Within transition-state theory on HSE06-D3(BJ)//r2SCAN+rVV10, the reaction N-H* + MoO2Cl2 → N-MoO2Cl* + HCl at a full inhibitor layer of 1,2-ethanedithiol (bound by ethanedithiol + NH2* → C2H5S2* + NH3; 3.4 per nm²), less one molecule per cell, on amorphous Si3N4 with 4.3 NH2 and 4.3 NH per nm² (1.16 nm² cell, gas at 10 Pa) (remark: not checked against measurements; an unconfirmed saddle; its edge-sharing tetrahedra may be unusually reactive; one patch of a glass that a learned potential made; the reference layer relaxed to a lower form; the slab has a lower form; with estimated vibrations) is found to have a log10 of net reaction events per site per second at 250 °C, disregarding competing reactions of -0.7, a log10 of net reaction events per site per second at 400 °C, disregarding competing reactions of -0.9 and a log10 of net reaction events per site per second at 550 °C, disregarding competing reactions of -1.0.
Within r2SCAN+rVV10, a free-standing (010) slab of monoclinic (P21/c) Hf0.5Zr0.5O2 with 6 cation layers (Hf and Zr in alternate planes, with 2 HF taken up on each face per 27 Å² cell) (remark: not checked against measurements) is found to have a ⟨dM–OH⟩ for surface μ_2-OH of 2.11 Å and a Bader group charge averaged over surface OH species with 2-fold cation coordination of -0.64 e.
Within rev-vdW-DF2, the band of the Ge-H stretch of GeH bonded to three Ge (2 modes per cell) at the reacting site before the step Ge-H* + HfCl4 → Ge-HfCl3* + HCl on H–Ge(100)(2×1) with one Ge–H bond per dimer atom (1.3 nm² cell) (remark: not checked against measurements) is found to have an IIR per cell (E ⊥ surface) of 47 km/mol.
Within r2SCAN+rVV10, the etch step (*CH2)(*O)2SiF + HF(g) → (*CH2)(*O)SiF2 + *OH (HF breaking the Si-O back bond; CH2 in place of one of the site's O neighbours) on α-cristobalite SiO2(101) with 4.9 single silanols per nm² (1.63 nm² cell) is found to have a Si-F distance at the transition state (a bond that the reaction forms) of 1.92 Å, a O-H distance at the transition state (a bond that the reaction forms) of 1.08 Å, a scissile F–H bond length in the transition structure of 1.31 Å, a scissile Si–O bond length in the transition structure of 1.77 Å and a TS imaginary frequency (lower bound) of 399 1/cm.
Within optB86b-vdW on r2SCAN geometries, Cu(Si) in Ni1 Si1 (Pnma) (remark: not checked against measurements) is found to have a solution energy of Cu relative to bulk Cu and bulk Si of 1.00 eV.
Within ωB97X-D3(BJ), the gas-phase silylation MoO2Cl2 + SiH4 → MoO2(SiH3)Cl + HCl (remark: a species has a lower, rearranged form) is found to have a d(Mo–Si) of the new bond in the first product of 2.55 Å, a BO_Mayer(Mo–Si) of the new bond in product 1 of 0.93 and a Hirshfeld charge q(Mo) in the first product of 0.78 e.
Within LAK on r2SCAN geometries, an O atom (bonded to 1 Ga and 3 Zn; 3.91 Å from the defect) at an O vacancy (charge +2; the missing O was bonded to 2 In and 2 Zn; nearest metals Zn at 2.1 Å, In at 2.3 Å, In at 2.4 Å, Zn at 2.6 Å and Ga at 3.2 Å) in amorphous InGaZnO4 (remark: such values missed their lab check; a learned potential made the glass) is found to have a ¹⁷O QCC (C_Q) of -2.98 MHz.
Within PBE0-D3(BJ)//ωB97X-D3(BJ), the electron-impact fragmentation of (CF3)2CO gas into the positive ion CF3CO⁺ and the negative ion CF3⁻ (parent molecule: hexafluoroacetone) (remark: not checked against measurements) is found to have a thermochemical threshold at 0 K of 10.55 eV.
A Zn atom (bonded to 4 O; 2.91 Å from the defect) at an O vacancy holding one H (charge -1; as H on metal; the missing O was bonded to 1 In and 2 Ga; nearest metals Ga at 1.5 Å, In at 1.6 Å, Ga at 2.3 Å, Ga at 3.3 Å and Zn at 3.6 Å) in a-InGaZnO (In:Ga:Zn = 1:4:1) was studied in r²SCAN (remark: such values missed their lab check; a learned potential made the glass; metals trap two of the electrons, and in HSE06 such forms are almost never as stable as charge +1), where its electric quadrupole interaction constant C_Q(⁶⁷Zn) equals -21.9 MHz and its ηQ equals 0.76.
Within HSE06 (partly with r2SCAN force constants) + T-matrix and Boltzmann transport, Bi(Ge) in zinc blende Ge0.5Si0.5 (F-43m) (ordered model, charge +1, no free-carrier scattering, 1e20 defects/cm³) (remark: the same calculation in r2SCAN missed its lab check on dopants that give free carriers; the real, disordered material conducts heat much less well) is found to have a lattice thermal conductivity at 300 K with defect scattering from the mass difference only of 46.6 W/(m·K) and a lattice thermal conductivity κL at 300 K including only the force-constant perturbation of the defect of 107 W/(m·K).
Within B3LYP-D4/C-PCM, the aqueous cleavage of the Si-H bond of Si(NH2)3-H (a cluster model of hydrogen-rich nitride or polysilazane) by OH⁻ (3 further explicit waters, etchant at 1 mol/L, associative path) (remark: this method missed its lab check) is found to have an increase in Gibbs energy at 25 °C across the pair of points setting the barrier in ωB97M-V of 69.9 kJ mol⁻¹.
A C atom (in C4H10Al; bonded to 2 H, C and Al; one of 2 alike) of reacted AlEt3 (split into C4H10Al (on O) and C2H5 (on Mo)) on (110) surface of molybdenum with a 2×1 superstructure of oxygen in threefold hollows at half-monolayer coverage (coverage 0.89 per nm²) was studied in RPBE ΔSCF on r2SCAN+rVV10 geometries (remark: its lab check passed, but had no case like this; other products may be lower), where its C 1s binding energy (referenced to the Fermi level, calibrated to one measured line) equals 283.25 eV.
Within BEEF-vdW on rev-vdW-DF2 geometries, an ordered monolayer of the phosphonic acid C8H19O3P (R-PO(OH)2 → RPO3H* + H*, R = octyl, H* on a surface anion) on bare rutile TiO2(110) (2.61 molecules per nm², 1 per cell) (remark: this kind of calculation missed its lab check; sensitive to the slab's thickness; such changes were mostly too negative) is found to have a work function change upon coating (vacuum level shift, no band bending) of -1.12 eV.
the gas-phase dissociative electron attachment e⁻ + Ti(C5Me5)(OMe) → Ti(OMe) + C5Me5⁻ was studied in r2SCAN-D4//ωB97X-D3(BJ) (remark: not checked against measurements; a ground state's spin is unsure), where its thermochemical threshold at 0 K equals 3.02 eV.
cleavage of chlorine from surface-bound SiCl3OCH3, with SiCl2OCH3 and Cl both staying adsorbed, on TaSi2(10-12) terminated by silicon was studied in RPBE//rev-vdW-DF2 (remark: the reactant is unbound in this method, so this means little), where its activation energy (Ea) relative to the adsorbed reactant state equals 0.77 eV.
Within scalar-relativistic PBE0, the isolated neutral Re–Re diatomic system (lowest electronic state found, relative to the separate atoms) (remark: not checked against measurements; lacks spin-orbit coupling, which matters here) is found to have an E_int at R = 1.8 Å of -0.003 eV and an E_int at R = 2 Å of -1.934 eV.
Within r2SCAN+rVV10, the reaction Si-Si + NH3 → Si-NH2 + H-Si of one molecule with one Si-Si bond in silicon (amorphous, hydrogenated, 10 at.% H, cell formula H12Si108) (at one 2.48 Å bond picked for a low transition state, with the attacked Si bonded to 1 H and 3 Si, and the leaving Si to 4 Si at angles of 101°, 118° and 126° to the bond, before the molecule comes) (remark: a learned potential made the glass) is found to have a q_Bader(attacked Si) of 0.75 e and a partial charge (Bader) on the leaving Si of 0.00 e.
Within PBEsol on rescaled r2SCAN geometries, a free-standing (110) nanofilm (thickness 1.81 nm) of Mo1 Si2 (I4/mmm) (8 atomic layers, with 5.6 O atoms/nm² adsorbed in an ordered layer on the top face) (remark: not checked against measurements) is found to have an E_ads per O atom (vs. ½ O2, negative = exothermic, ZPE excluded) of -3.25 eV.
Within RPBE on rescaled r2SCAN geometries, a free-standing (111) nanofilm (thickness 2.18 nm) of Ni1 Si2 (Fm-3m) (21 atomic layers, both faces Si-terminated and cut 0.78 Å above the next Ni layer) (remark: this method missed its lab check on elements' work functions) is found to have a workfunction ϕ of 4.47 eV.
Within HSE06 on r2SCAN geometries, an O atom (bonded to 3 In and 1 Ga; to 3 In without the defect; 3.32 Å from the defect) at an O vacancy (charge +2; the missing O was bonded to 2 In, 1 Ga and 1 Zn; nearest metals Zn at 1.8 Å, Ga at 2.5 Å, In at 2.6 Å, In at 2.7 Å and Zn at 3.5 Å) in amorphous In-Ga-Zn oxide (In:Ga:Zn = 4:2:3) (remark: such values missed their lab check; a learned potential made the glass; the structure isn't a minimum in HSE06) is found to have a ¹⁷O QCC (C_Q) of 1.46 MHz.
Within r2SCAN-D4//ωB97X-D3(BJ), gaseous C7F8 (name: octafluorotoluene) (remark: not checked against measurements) is found to have a VDE (anion) of 1.97 eV.
Al(CH3CH(CH2)CH3)2Cp adsorbed on Al-terminated RuAl(100) was studied in detailed balance with unit sticking on optB88-vdW//rev-vdW-DF2 (remark: the same calculation in rev-vdW-DF2 missed its lab check on binding energies), where its log10 k_des (s⁻¹) at 200 °C equals -0.3, its log10 k_des (s⁻¹) at 300 °C equals 3.4 and its log10 k_des (s⁻¹) at 400 °C equals 5.9.
Within r2SCAN+rVV10, a shorted ferroelectric capacitor whose RuO2(101) electrodes meet the P4mm PbZr0.5Ti0.5O3(001) film with their O planes (11 cation planes thick, ending in PbO, ordered alloy, rutile RuO2 strained to fit the film, single domain, planes counted from the interface that the polarization points away from) (remark: not checked against measurements; the electrode is strained by up to 5.5%; an interface reacted) is found to have a layer-projected DOS at the Fermi energy, cation layer 1 of 0.094 per eV per cation, a layer-projected DOS at the Fermi energy, cation layer 2 of 0.0083 per eV per cation, a layer-projected DOS at the Fermi energy, cation layer 3 of 0.0020 per eV per cation, a layer-projected DOS at the Fermi energy, cation layer 4 of 0.00032 per eV per cation, a layer-projected DOS at the Fermi energy, cation layer 5 of 0.00011 per eV per cation and a layer-projected DOS at the Fermi energy, cation layer 6 of 1.7e-05 per eV per cation.
Within DD-PBE0 on HSE06 geometries, Cu(Hf) in monoclinic HfO2 (charge -2, spin 1/2, about C1 symmetry, nucleus: Hf with 7 O at 2.01 to 2.27 Å, 3.6 Å from the atom with the most spin) (remark: hardly checked against measurements for such a metal; the isotropic part lacks core polarization) is found to have an isotropic hyperfine coupling constant of ¹⁷⁷Hf of 8.04 MHz and a ¹⁷⁷Hf anisotropic hyperfine parameter b (A∥ = a + 2b) of 0.60 MHz.